At the r2SCAN meta-GGA level, Sc2Se (P63/mmc) shows a cell volume per atom of 23 A^3/atom.

According to HSE06 hybrid DFT, the (311) surface of L12 AuCu<sub>3</sub> (5.6 Å thick) has a vacuum work function of 4.6 eV.

At the r2SCAN+rVV10 level, Zn substituting for Pt (site 1 of 5) in Pt12AuSb3 (P4/mmm) (1 in 24) (remark: doubtful: it includes the strain energy of another functional's geometry) shows a substitutional energy of -1.0 eV.

According to DFT (PBEsol), Sr<sub>2</sub>Au<sub>3</sub>Al<sub>6</sub> (P-62m) has a single-crystal elastic constant C33 of 95.33 GPa, a single-crystal elastic constant C44 of 34.81 GPa, a Hill-averaged Poisson ratio of 0.333, a longitudinal sound speed in the polycrystalline material of 4.082 km s⁻¹, a polycrystalline shear wave velocity of 2.043 km s⁻¹ and a θ<sub>D</sub>^el of 247.4 K.

At the DFT (PBEsol) level, the (110) surface of MgNbPt2 (P4/mmm) (6.1 Å film) shows a vacuum work function of 4.4 eV.

According to r2SCAN meta-GGA, the (010) surface of Ga<sub>3</sub>BNAs<sub>3</sub> (Cm) (7.3 Å thick) has a surface energy per unit area of 0.3 J m⁻².

At the r2SCAN meta-GGA level, PdW15 (R-3m) (close pair) shows a d<sub>min</sub>(Pd–Pd) of 2.841 Å.

According to r2SCAN meta-GGA, the (110) surface of Rh8Cu (I4/mmm) (5.6 Å film) has a mean nearest-neighbor separation of 2.598 Å, a slab thickness between the outermost nuclei of 3.611 Å and a minimum nearest-neighbour distance of 2.593 Å.

According to HSE03, the (001) surface of SrAgBi (P4/nmm) (7.5 Å thick) has a VBM depth below vacuum of 2.4 eV.

At the HSE06 hybrid DFT level, a neutral missing oxygen atom (v<sub>O</sub>) in Ra<sub>2</sub>YMoO<sub>6</sub> (Fm-3m) (30-atom host supercell, chemical potentials taken from the elemental phases) (remark: doubtful: it includes the strain energy of another functional's geometry) shows an E<sub>form</sub> of 6.0 eV.

According to DFT (PBEsol), sulfur-site arsenic (As<sub>S</sub>) in Rb<sub>2</sub>NiS<sub>2</sub> (Immm) (25% As-doped) has a total spin moment m<sub>s</sub> of the cell of 1 μ_B and a largest on-site spin moment of 0.279 μ_B.

At the HSE06 hybrid DFT level, Nb<sub>2</sub>W<sub>3</sub>Si<sub>3</sub>C<sub>8</sub> (P3m1) shows an electronic DOS in a window of about ±0.4 eV centered on the Fermi energy of 0.321 states/eV per atom, a G<sub>Hill</sub> of 66.10 GPa, an aggregate Young's modulus Y (VRH) of 180.8 GPa, a single-crystal elastic constant C11 of 353.3 GPa, a single-crystal elastic constant C12 of 123.8 GPa and a single-crystal elastic constant C13 of 173.1 GPa.